Calculated properties

Q: What does HSE06 give for a sheet of GeBiSbTe4 (in-plane uniaxial ε = +2%, ⊥ shortest lattice translation)?
A: The calculated Eg^dir is 0.699 eV.

Q: What does PET-OMAD-S (machine-learned potential) give for rhombohedral Ga3InNSb3 (space group R3m)?
A: The compression modulus is 62 GPa.